Simulation summary

1. Zn_Si point defect close to the interface of amorphous SiO2 on amorphous InGaZnO4, a-SiO2 side, 2.1 Å from interface 2, site with 4 O nearest neighbors: HSE (remark: one site in one model; a metastable level; includes a wider rearrangement of the stack; involves a charge at which the stack's own anions bond to each other; not converged with the cell's size; this method missed its lab check; includes rebonding) ΔQ between the relaxed geometries of charge states 0 and -1 27.6 amu^½ Å